rev-vdW-DF2 run on amorphous Si3N4 with 4.3 NH2 and 4.3 NH per nm², band of the Si-N stretch of NH2 bonded to Hf and Si (one mode per cell) at the reacting site after the step N-H* + HfCl4 → N-HfCl3* + HCl, 1.2 nm² cell (remark: one small patch, and a learned potential made the glass; the product may have lower forms) finished: avg. bond length (stretching bonds) = 1.786 angstrom
rev-vdW-DF2 run on Ni₂Al₃(101̄1) surface reaction Al(CH₂CHCH₂)(N(CH₃)₂) → Al(CH₂CHCH₂) + N(CH₃)₂ (Al termination, all species adsorbed) (remark: this method missed its lab check) finished: activation energy from the adsorbed reactant = 0.81 eV
DD-PBE0 on HSE06 geometries run on HfO2 (Pca21), Si on Hf's site next to Ti on Hf's site, charge +1, spin 1/2, about C1 symmetry, nucleus: Hf with 7 O at 2.00 to 2.58 Å, 2.58 Å from the atom with the most spin (remark: a lower, rearranged state exists; the electron may be partly the host's own; the isotropic part lacks core polarization) finished: isotropic hyperfine coupling constant of ¹⁷⁷Hf = -6.25 MHz, axial part (A∥ − A_iso)/2 of the ¹⁷⁷Hf hyperfine tensor = 0.32 MHz
finite-field PBEsol run on α-cristobalite SiO₂(101) surface with 4.9 single silanol groups per nm², those unreacted O-H bonds that were held in place (4 per cell) around the step O-H* + HfCp(NMe2)3 → O-Hf(C5H5)(NMe2)2* + HNMe2, cell area 1.6 nm² (remark: not checked against measurements; each bond is taken as a local mode) finished: total IR int. of their str. modes (before step, out-of-plane E-field) = 24 km/mol
LAK on r²SCAN+rVV10 geometries run on 2H-WS2 (P63/mmc) with Cl on 2.08% of the S sites (7.7×10²⁰ cm⁻³), bulk layered crystal, periodic array of neutral dopants, at the undoped r2SCAN+rVV10 lattice, site symmetry 3m, no spin-orbit coupling (remark: the same calculation in HSE06 missed its lab check; another form is close in energy, and other methods may prefer it; its carriers are neither clearly free nor bound) finished: calculated dopant-induced band-gap change ΔE_g between host-derived band edges = -0.042 eV
PBEsol on r²SCAN geometries run on TiN(111)/o-Hf₀.₅Zr₀.₅O₂/TiN(111) heterostructure with extra O at an areal density of 5.6 nm⁻², Si on Zr's site (3.2 Å into the orthorhombic Hf0.5Zr0.5O2 from the electrode's outer plane that the polarization points away from; nearest its centre are Si at 0.0 Å, O at 1.6 Å and O at 1.6 Å) in a stack (remark: atoms' shifts narrowly missed their lab check; one small model of the interface; the oxide has a head-to-head domain wall) finished: defect-induced ΔE_B(O 1s) (initial state, one atom 3.1 Å from the defect center, higher of 2 distinct values there) = 0.01 eV, defect-induced chemical shift of the oxygen 1s binding energy (initial state, one atom, lower-valued of 2 environments at 3.3 Å from the defect centre) = -0.42 eV, defect-induced ΔE_B(O 1s) (initial state, one atom 3.3 Å from the defect center, higher of 2 distinct values there) = -0.12 eV, defect-induced Hf 4f BE shift in the initial-state approximation (one atom, 3.3 Å from the defect center) = 0.15 eV, defect-induced Ti 2p BE shift in the initial-state approximation (one atom, 3.3 Å from the defect center) = 0.26 eV, defect-induced Zr 3d BE shift in the initial-state approximation (one atom, 3.3 Å from the defect center) = -0.01 eV
RPBE//rev-vdW-DF2 run on reaction Hf(CH3O)(MeCp)2(CH3)* → Hf(MeCp)2(CH3)* + CH3O* on Si-terminated HfSi(210) (axes b < c < a) (remark: DFT didn't follow the whole path) finished: transition-state energy relative to the gas-phase reactant = 0.74 eV
DD-PBE0 on HSE06 geometries run on wurtzite GaN (P63mc), Ge on Ga's site next to a vacancy of N, charge +1, spin 1/2, about C3v symmetry, nucleus: Ga with 4 N at 1.94 to 1.95 Å, 5.2 Å from the atom with the most spin finished: C_Q(⁶⁹Ga) = -1.21 MHz, spin density integrated over the atom's Voronoi cell = 0.005 electrons